DFT results

In the lab, BN (P63mc) shows a density of 3.48 g/cm³ (wurtzite, 300 K) and a = 2.55, c = 4.219 Å (wurtzite, before annealing). When w-boron nitride [P6₃mc] is calculated with DFT (PBE), the density is 3.455 g/cm³, the mean distance to the nearest neighbour is 1.567 Å, the lattice constant a is 2.554 Å, the lattice constant c is 4.224 Å and the mean distance from the B site to its 4 nearest neighbours is 1.571 Å.
We ran DFT (PBEsol) on tetragonal Mo₉PtCoCu [P4mm] and found that its density is 11.30 g/cm³, its mean distance to the nearest neighbour is 2.705 Å, its lattice constant a is 3.883 Å, its lattice constant c is 11.51 Å and its mean distance from the Co site to its 12 nearest neighbours is 2.706 Å.
Experimentally, HgAl2S4 (Fd-3m) has a density of 4.68 g/cm³ (spinel, metastable high-pressure phase, X-ray density) and a = 10.28 Å (spinel, metastable high-pressure phase). When HgAl2S4 [Fd-3m] is calculated with DFT (PBEsol), the density is 4.686 g/cm³, the mean distance to the nearest neighbour is 2.435 Å, the lattice constant a is 10.28 Å and the mean distance from the Al site to its 6 nearest neighbours is 2.426 Å.
We ran DFT (PBEsol) on NiCoB2 [P21/m] and found that its density is 7.500 g/cm³, its mean distance to the nearest neighbour is 1.934 Å, its lattice constant a is 3.881 Å, its lattice constant b is 2.982 Å, its lattice constant c is 5.611 Å and its β of the conventional cell is 108.3 °.
When tetragonal AlGaSb₂ [P4̄m2] is calculated with DFT (PBE), the density is 4.684 g/cm³, the mean distance to the nearest neighbour is 2.695 Å, the lattice constant a is 4.404 Å, the lattice constant c is 6.219 Å and the mean distance from the Sb site to its 4 nearest neighbours is 2.696 Å.
In the lab, MgS (Fm-3m) shows a density of 2.66 g/cm³ (calculated from X-ray cell). We ran DFT (PBE) on MgS [R3m] and found that its density is 2.030 g/cm³, its mean distance to the nearest neighbour is 2.463 Å, its lattice constant a is 4.038 Å, its lattice constant c is 68.55 Å and its mean distance from the Mg site to its 4 nearest neighbours is 2.465 Å.
We ran DFT (PBEsol) on hexagonal W₄GaAlC₂ [P6̄m2] and found that its density is 13.57 g/cm³, its mean distance to the nearest neighbour is 2.275 Å, its lattice constant a is 3.001 Å, its lattice constant c is 13.43 Å and its mean distance from the W site to its 3 nearest neighbours is 2.113 Å.
We ran DFT (PBEsol) on tetragonal GeGa₂Te₄ [I4̄m2] and found that its density is 6.498 g/cm³, its mean distance to the nearest neighbour is 2.792 Å, its lattice constant a is 5.728 Å, its lattice constant c is 11.26 Å and its mean distance from the Ga site to its 6 nearest neighbours is 2.837 Å.